| Crystal | Space group | Method | Theoretical band gap [eV] |
|---|---|---|---|
| CdBr2 | R-3m | HSE06 | 4.06 |
| Mg₂PdO₄ | Cmmm, No. 65 | HSE06 | 3.41 |
| CsKAuF6 | Cm | HSE06 | 2.62 |
| Ca₃EuV₄O₁₂ | Pm, No. 6 | HSE06 | 0.00 |
| Ca3CoIn3Sn2 | P-62m | r²SCAN | 0.00 |
| Gd2MgCrO6 | P-1 | r2SCAN+U | 0.87 |
| SrY₂Ir₂ | I4/mmm, No. 139 | r²SCAN | 0.00 |
| In2NpBr6 | P21/c | HSE06 | 1.95 |
| LaMg₂Ga | Cmcm, No. 63 | r²SCAN | 0.00 |
| C₂₈H₂₄N₂O₄S₂ | P1̄, No. 2 | HSE06 | 3.45 |
| La₁₅Mg₄Al | P4/mmm, No. 123 | r²SCAN | 0.00 |
| ScMnRuH₆ | F4̄3m, No. 216 | HSE06 | 0.00 |